Calculated properties

substitutional Cl on Si sites at the (101) twin boundary of MnP-type NiSi, A = 1.01 nm² per solute by RPBE (remark: not checked against measurements) => solute binding energy at the most stable site relative to a substitutional site in bulk NiSi, negative if bound -0.56 eV